Simulation summary

N1 Zn3 Zr3 (Fd-3m); r2SCAN+SOC (remark: doubtful: it includes the strain energy of another functional's geometry); ΔHf: -0.9 eV/atom
C2 Hf4 In1 Zn1 (P-6m2); PET-MAD-S 1.6 (machine-learned potential); ΔHf: -0.8 eV/atom
Cu2 Si1 Te4 Zn1 (P1); PET-OMAD-S (machine-learned potential); ΔHf: -0.1 eV/atom
Co1 Ge1 Ni1 Zn1 (F-43m); PBEsol; ΔHf: -0.2 eV/atom
Cu6 Ni5 (C2/m); PBEsol; ΔHf: 0.0 eV/atom
Fe1 Mn2 Ni8 Pt1 (Cm); HSE06 (remark: doubtful: it includes the strain energy of another functional's geometry); ΔHf: -0.3 eV/atom
Ge2 O8 Ta1 Y1 (I-4m2); SevenNet-l3i5 (machine-learned potential); ΔHf: -2.4 eV/atom
Am1 Cl1 O1 (P4/nmm); r2SCAN; ΔHf: -3.0 eV/atom [experiment: formation enthalpy = -227.6 kcal/mol (298 K)]